Crystal  Symmetry  System  Method  Remark  γ_surf [J m-2]
Zr4Co  Ibam  (010) surface, 6.3 Å film  DFT-LDA  doubtful: it includes the strain energy of another functional's geometry  1.77